First-principles data

* rock salt SeSr, Y_Sr, Δμ at the growth limit of lowest defect ΔHf: r2SCAN+rVV10 with HSE06 band edges (remark: further charges may be stable) formation energy for EF in the middle of the band gap -0.93 eV
* Cu2BeSnS4 (I-42m), Fe on Sn's site, in the growth that favours it most: r2SCAN with HSE06 band edges (remark: further charges may be stable) formation energy for EF in the middle of the band gap 0.61 eV
* Ca3Ge2Sr (Pmc2_1), Li_Ca, 2b site (0.5, 0.18, 0.67), under growth conditions most favorable to the defect: r2SCAN with HSE06 band edges formation energy for EF in the middle of the band gap 0.18 eV
* SrGaAlS4 (P4/nbm), Si on Ga's site, in the growth that favours it most: r2SCAN with HSE06 band edges (remark: further charges may be stable) formation energy for EF in the middle of the band gap -0.10 eV
* monoclinic As2Te3, Sn_As, 4i site at (0.29, 0, 0.86), under the growth conditions most favorable for the defect: r2SCAN+rVV10 with HSE06 band edges formation energy for EF in the middle of the band gap 0.37 eV
* Bi4Hf3Ni4 (I-42m), V_Ni, Δμ at the growth limit of lowest defect ΔHf: r2SCAN with HSE06 band edges formation energy for EF in the middle of the band gap 0.73 eV
* BiGeTe3 (P-31m), Sb_Te, Δμ at the growth limit of lowest defect ΔHf: r2SCAN+rVV10 with HSE06 band edges formation energy for EF in the middle of the band gap 0.53 eV
* monoclinic ZrO2 (P21/c), Bi on Zr's site, in the growth that favours it most: r2SCAN with HSE06 band edges (remark: further charges may be stable) formation energy for EF in the middle of the band gap 0.77 eV